compound  space group  case  functional  remark  result  experiment
IrPtSi<sub>4</sub> (iridium platinum silicide)  Fddd  -  BLYP  -  density of states within about 0.4 eV of the Fermi energy 0.216 states/eV per atom  -
L12 TiAl<sub>3</sub>  -  bismuth-on-titanium substitution (Bi<sub>Ti</sub>), site fraction 1/8  PET-OMat-S (machine-learned potential)  -  ΔE<sub>sub</sub> 4.15 eV  -
UB<sub>2</sub>C  Pmma  (0 0 1) surface plane, 12.2 Å thick  rVV10+SOC  -  WF 4.63 eV  -
DyTaO4  P2/c  (010) surface, 5.4 Å film  EV93  not the ground state  electron affinity (EA) 5.21 eV  -
intermetallic Y<sub>3</sub>IrAu<sub>2</sub>In<sub>3</sub>  P-62m  (10-10) surface plane, 6.6 Å thick  DFT-PBEsol  -  calculated bandgap energy 0.00 eV  -
Ba8RhAu2Cu  P2/m  -  DFT (r2SCAN)  -  lattice constant a 7.611 angstrom; lattice parameter b 9.515 angstrom; cell parameter along the c axis 7.705 angstrom  -
Hf<sub>2</sub>TiSe<sub>2</sub>Te<sub>4</sub>  -  2D slab  r2SCAN+SOC  -  WF 5.05 eV  -
Au<sub>2</sub>AgInSb (gold silver indium antimonide)  P3m1  (11-20) surface plane, 6.4 Å thick  r2SCAN+SOC  doubtful: it includes the strain energy of another functional's geometry  surface energy γ 0.61 J/m²  -
intermetallic Au<sub>3</sub>Cu  I4/mmm  (1 0 0) surface plane, 9.9 Å thick  DFT (LDA)  doubtful: it includes the strain energy of another functional's geometry  surface energy γ 1.77 J/m²  -
Sr<sub>2</sub>Au<sub>6</sub>Ge<sub>3</sub> (strontium gold germanide)  P31m  neutral gold vacancy defect (Vac<sub>Au</sub>) (10-fold site), 33-site supercell  DFT (r2SCAN)  -  density of states within about 0.4 eV of the Fermi energy 0.391 states/eV per atom  -
ZrTi6Sb6  P6/mmm  Hf substituting for Ti, 1 in 12  DFT (r2SCAN)  -  density of states within about 0.4 eV of the Fermi energy 0.524 states/eV per atom  -
ordered Ga<sub>0.5</sub>Al<sub>0.5</sub>Sb  Pca2<sub>1</sub>  -  DFT (r2SCAN)  -  E<sub>form</sub> -0.12 eV per atom  -
Bi<sub>3</sub>AsTe<sub>3</sub>  P2<sub>1</sub>/m  (0 1 0) surface plane, 8.6 Å thick  BLYP  doubtful: it includes the strain energy of another functional's geometry  surface energy γ 0.01 J/m²  -
zinc-blende AlAs  F-43m  -  SevenNet-0 (machine-learned potential)  -  E<sub>form</sub> -0.50 eV per atom  formation enthalpy = -27.8 kcal/mol (298 K)
In<sub>6</sub>N<sub>3</sub>PAs<sub>2</sub>  P31m  (10-10) surface plane, 5.8 Å thick  hybrid DFT (HSE06)  doubtful: it includes the strain energy of another functional's geometry  surface energy γ 0.44 J/m²  -
La3IrAu  Cmcm  (110) surface, 11.9 Å film  DFT (r2SCAN)  -  surface energy γ 0.93 J/m²  -
α-Ti<sub>3</sub>AlC<sub>2</sub>  -  lead-on-titanium substitution (Pb<sub>Ti</sub>) (6-fold site), site fraction 1/24  DFT (LDA)  doubtful: it includes the strain energy of another functional's geometry  ΔE<sub>sub</sub> 8.64 eV  -
Ba<sub>2</sub>InGa<sub>3</sub>Ge<sub>4</sub> (barium indium gallium germanide)  P-4m2  cadmium-on-indium substitution (Cd<sub>In</sub>), site fraction 1/4  DFT-PBEsol  doubtful  ΔE<sub>sub</sub> -0.17 eV  -
Sn3GeS3Se5  P3m1  In substituting for Sn (site 2 of 3), 1 in 12  DFT-PBEsol  -  calculated gap between the highest occupied and lowest unoccupied levels 0.000 eV  -
intermetallic Zr<sub>2</sub>AuAg  I4/mmm  (1 0 0) surface plane, 8.5 Å thick  mTASK  -  WF 2.90 eV  -
Sc<sub>4</sub>GeO<sub>8</sub>  C2/m  (1 1 0) surface plane, 8.9 Å thick  DFT (r2SCAN)  -  ionization potential (IP) 5.66 eV  -
ordered Hf<sub>0.25</sub>Ti<sub>0.75</sub>Zn<sub>2</sub>  P3m1  neutral titanium vacancy defect (Vac<sub>Ti</sub>) (next to 3 Hf, 1 Ti and 12 Zn), 36-site supercell  DFT (r2SCAN)  -  mean outward relaxation of the nearest neighbours around the defect 0.001 angstrom; maximum displacement of a host atom from its unrelaxed position 0.065 angstrom  -
NiC<sub>4</sub>N<sub>6</sub>  P4<sub>2</sub>/mnm  gallium-on-nickel substitution (Ga<sub>Ni</sub>), site fraction 1/4  r2SCAN+rVV10  -  total magnetic moment per cell 5 μB; maximum local spin moment 1.615 μB  -
TiTaC (titanium tantalum carbide)  R3m  molybdenum-on-tantalum substitution (Mo<sub>Ta</sub>) (site 1 of 2), site fraction 1/8  hybrid DFT (HSE06)  -  density of states within about 0.4 eV of the Fermi energy 0.476 states/eV per atom  -
Mg2Zn3S4Te  R3m  -  DFT (r2SCAN)  -  E<sub>form</sub> -1.06 eV per atom  -
Pb5SSe4  I4/m  -  WC  -  CBM effective mass 0.12 mₑ  -
wolframite-type MgWO<sub>4</sub>  P2/c  lutetium-on-tungsten substitution (Lu<sub>W</sub>), site fraction 1/8  r2SCAN+rVV10  -  ΔE<sub>sub</sub> 4.22 eV  -
InGaO<sub>3</sub> II  -  -  evGW@r2SCAN  -  calculated largest gap near E<sub>F</sub> 3.812 eV; calculated gap between the highest occupied and lowest unoccupied levels 3.812 eV  InGaO3 (β-Ga2O3 type, C2/m): band gap = 3.3 eV (approximate)
ordered Mg<sub>0.2</sub>Cd<sub>0.8</sub>S  I-4  tellurium-on-sulfur substitution (Te<sub>S</sub>) (next to 3 Cd and 1 Mg), dopant: Te, 5%  LC-ωPBE  -  calculated largest gap near E<sub>F</sub> 7.158 eV; calculated gap between the highest occupied and lowest unoccupied levels 7.158 eV  -
Ga<sub>6</sub>N<sub>3</sub>As<sub>2</sub>Sb  Cm  iron-on-gallium substitution (Fe<sub>Ga</sub>) (site 4 of 6), site fraction 1/18  DFT (r2SCAN)  -  density of states within about 0.4 eV of the Fermi energy 0.061 states/eV per atom; spin polarisation near the Fermi level -27.75 %; total magnetic moment per cell 3.757 μB; maximum local spin moment 3.237 μB  -
Tl<sub>2</sub>HgGeTe<sub>4</sub>  I-42m  (1 0 0) surface plane, 12.5 Å thick  HISS  -  ionization potential (IP) 5.74 eV  -
Ba2PdZn3Ga4  P-4m2  neutral Pd-on-Zn antisite (4-fold site), 30-atom cell  HSEsol  -  density of states within about 0.4 eV of the Fermi energy 0.391 states/eV per atom  -